First-principles data

We ran optB88-vdW on NbPSe (space group Immm) and found that its lowest Γ-point phonon frequency excluding acoustic modes (imaginary reported as negative) is 136.3 cm^-1.

We ran PET-OMat-S (machine-learned potential) on MoAu2 (space group Fd-3m) and found that its lowest Γ-point phonon frequency excluding acoustic modes (imaginary reported as negative) is -48.60 cm^-1.

When ZnBaTe2O7 (space group Ama2) (under biaxial strain of -3% in the (001) plane) is calculated with r²SCAN, the lowest Γ-point phonon frequency excluding acoustic modes (imaginary reported as negative) is 47.45 cm^-1.

When Mg<sub>2</sub>GeO<sub>4</sub> (space group Fd-3m) (+3% axial strain in the [001] direction) is calculated with HISS, the lowest Γ-point phonon frequency excluding acoustic modes (imaginary reported as negative) is 204.2 cm^-1.

We ran HSE06+D3 on C<sub>2</sub>FNO (space group P-1) and found that its lowest Γ-point phonon frequency excluding acoustic modes (imaginary reported as negative) is -25.12 cm^-1.

When TiMo<sub>2</sub>Si<sub>3</sub> (space group Amm2) (+0.75% axial strain in the [010] direction) is calculated with MACE-MPA-0 (machine-learned potential), the lowest Γ-point phonon frequency excluding acoustic modes (imaginary reported as negative) is 103.6 cm^-1.

When Ga<sub>2</sub>CdGeAs<sub>4</sub> (space group I-42m) is calculated with LDA, the lowest Γ-point phonon frequency excluding acoustic modes (imaginary reported as negative) is 59.23 cm^-1.

We ran PBEsol on WTa<sub>2</sub>N<sub>3</sub> (space group Cm) and found that its lowest Γ-point phonon frequency excluding acoustic modes (imaginary reported as negative) is 158.1 cm^-1, its electron-phonon mass enhancement parameter λ is 0.589 and its electronic mean free path at T = 300 K is 4.801 nm.

We ran r²SCAN on ZrGeO<sub>4</sub> (space group Pmn2<sub>1</sub>) and found that its lowest Γ-point phonon frequency excluding acoustic modes (imaginary reported as negative) is 114.7 cm^-1, its average lattice thermal conductivity at 300 K is 9.857 W/(m K) and its isotropic average of the lattice thermal conductivity tensor at 300 K in the absence of isotopic disorder is 9.999 W/(m K).

We ran MACE-MPA-0 (machine-learned potential) on In<sub>3</sub>Co<sub>2</sub>Nb<sub>3</sub> (space group P-62m) and found that its lowest Γ-point phonon frequency excluding acoustic modes (imaginary reported as negative) is -35.60 cm^-1.

We ran SevenNet-l3i5 (machine-learned potential) on CoTiSi (space group P4/nmm) (P = 10 GPa) and found that its lowest Γ-point phonon frequency excluding acoustic modes (imaginary reported as negative) is 140.0 cm^-1.

We ran PET-OMat-S (machine-learned potential) on Sn<sub>2</sub>BeMgP<sub>2</sub>As<sub>2</sub> (space group P1) and found that its lowest Γ-point phonon frequency excluding acoustic modes (imaginary reported as negative) is 77.02 cm^-1.